Calculated properties

| Formula | Case | Method | ¹³C isotropic hyperfine parameter a_iso [MHz] | Anisotropic ¹³C HFC A_aniso (A∥ = A_iso + 2A_aniso) [MHz] | Atomic spin population (Voronoi partitioning) [electrons] |
|---|---|---|---|---|---|
| 4H-carborundum | complex of a substitutional vanadium impurity at the Si site and a substitutional Be impurity at the Si site, 4H polytype, charge -2, spin 1/2, on the hexagonal site of Si and the quasi-cubic site of Si, about Cs symmetry, nucleus: C with 3 Si at 1.86 to 1.87 Å and 1 V at 2.09 Å, 2.09 Å from the atom with the most spin | PBEsol on HSE06 geometries | -17.0 | -1.05 | 0.011 |
| diamond (carbon) | Cd_C defect, charge +1, spin 3/2, about Td symmetry, nucleus: C with 4 C at 1.54 to 1.56 Å, 2.55 Å from the atom with the most spin, mean of 12 alike | PBEsol on HSE06 geometries | 2.30 | -0.35 | 0.013 |